Computed values

At the SevenNet-0 (machine-learned potential) level, a (001) slab of Pd-Au compound Pd<sub>4</sub>Au (space group Immm) (13.9 Å slab) shows an E<sub>surf</sub> of 1.54 J/m².

At the DFT-r2SCAN level, the (010) surface of Ni3AgSn3 (space group Cm) (10.2 Å film) shows an E<sub>surf</sub> of 1.09 J/m².

At the DFT-r2SCAN level, a (010)-oriented ordered LiBr<sub>0.5</sub>I<sub>0.5</sub> surface (space group Cm) (10.8 Å slab) shows an E<sub>surf</sub> of 0.17 J/m².

According to r²SCAN+rVV10+SOC, a (001) slab of Zr-Bi compound ZrBi (space group P2<sub>1</sub>3) (8.6 Å slab) (remark: doubtful: it includes the strain energy of another functional's geometry) has an E<sub>surf</sub> of 1.12 J/m².

At the DFT-HSE06 level, a (100) slab of scandium cobalt silicide Sc<sub>2</sub>Co<sub>2</sub>Si (space group Immm) (3.8 Å slab) (remark: doubtful: it includes the strain energy of another functional's geometry) shows an E<sub>surf</sub> of 1.77 J/m².

According to DFT-r2SCAN, a (110) slab of cobalt gallium germanide Co<sub>2</sub>GaGe (space group Fm-3m) (6.1 Å slab) (remark: doubtful: it includes the strain energy of another functional's geometry) has an E<sub>surf</sub> of 1.25 J/m².

According to SG4, the (10-11) surface of AlB2-type YB2 (space group P6/mmm) (15.9 Å film) (remark: doubtful: it includes the strain energy of another functional's geometry) has an E<sub>surf</sub> of 1.99 J/m².

At the DFT-r2SCAN level, a (110) slab of Ir-Rh-Al compound IrRh<sub>4</sub>Al<sub>5</sub> (space group P4/mmm) (8.4 Å slab) shows an E<sub>surf</sub> of 2.07 J/m².

According to DFT-HSE06, a (110) slab of Pt-Pd-Cu compound Pt<sub>2</sub>Pd<sub>3</sub>Cu (space group P4/mmm) (7.8 Å slab) (remark: doubtful: it includes the strain energy of another functional's geometry) has an E<sub>surf</sub> of 1.62 J/m².

At the BEEF-vdW level, a (001) slab of cesium titanium telluride CsTiTe<sub>2</sub> (space group C2/c) (11.8 Å slab) (remark: doubtful: it includes the strain energy of another functional's geometry) shows an E<sub>surf</sub> of 0.47 J/m².

At the DFT-r2SCAN level, a (110)-oriented Pd8 S1 Si2 surface (space group C2/m) (11.5 Å slab) shows an E<sub>surf</sub> of 1.43 J/m².

At the DFT-HSE06 level, a (101) slab of Co-Sn compound CoSn<sub>4</sub> (space group P4/nbm) (8.3 Å slab) (remark: doubtful: it includes the strain energy of another functional's geometry) shows an E<sub>surf</sub> of 0.65 J/m².

At the DFT (LDA) level, a (100)-oriented ordered Cd<sub>0.2</sub>Zn<sub>0.8</sub>S surface (space group Imm2) (3.8 Å slab) (remark: doubtful: it includes the strain energy of another functional's geometry) shows an E<sub>surf</sub> of 0.58 J/m².

At the DFT (LDA) level, the (110) surface of CaTcF6 (space group Fm-3m) (8.8 Å film) shows an E<sub>surf</sub> of 0.61 J/m².

According to PET-OMat-S (machine-learned potential), a (010)-oriented C1 Co1 Fe1 Ge2 La2 surface (space group Cm) (6.0 Å slab) has an E<sub>surf</sub> of 1.39 J/m².

At the N12 level, a (110) slab of Ti-Rh compound TiRh<sub>8</sub> (space group I4/mmm) (5.7 Å slab) (remark: doubtful: it includes the strain energy of another functional's geometry) shows an E<sub>surf</sub> of 2.38 J/m².

According to DFT-HSE06, a (110) slab of Eu-Hg compound EuHg (space group Pm-3m) (13.4 Å slab) (remark: doubtful: it includes the strain energy of another functional's geometry) has an E<sub>surf</sub> of 0.56 J/m².

According to BEEF-vdW, a (100) slab of Zr-Au compound Zr<sub>8</sub>Au (space group I4/mmm) (14.3 Å slab) (remark: doubtful: it includes the strain energy of another functional's geometry) has an E<sub>surf</sub> of 1.87 J/m².

At the SevenNet-0 (machine-learned potential) level, a (110) slab of Mg-Y-Au-Cu compound MgYAuCu (space group F-43m) (9.5 Å slab) shows an E<sub>surf</sub> of 0.75 J/m².

According to DFT-r2SCAN, a (110) slab of Hf-Ta-Ni compound Hf<sub>3</sub>TaNi<sub>2</sub> (space group Fmm2) (8.8 Å slab) has an E<sub>surf</sub> of 2.29 J/m².

According to DFT-HSE06, a (001) slab of V-Ru compound V<sub>3</sub>Ru (space group Cmcm) (4.2 Å slab) (remark: doubtful: it includes the strain energy of another functional's geometry) has an E<sub>surf</sub> of 3.10 J/m².

At the DFT-PBEsol level, a (100) slab of Hf-Au-In compound Hf<sub>2</sub>Au<sub>2</sub>In (space group P4<sub>2</sub>/mnm) (11.2 Å slab) shows an E<sub>surf</sub> of 1.95 J/m².

According to DFT-r2SCAN, a (010) slab of silver tin selenide Ag<sub>2</sub>SnSe<sub>3</sub> (space group Cmc2<sub>1</sub>) (3.7 Å slab) has an E<sub>surf</sub> of 0.26 J/m².

According to DFT-PBEsol, the (101) surface of Ni2TlSe2 (space group I4/mmm) (3.7 Å film) has an E<sub>surf</sub> of 0.50 J/m².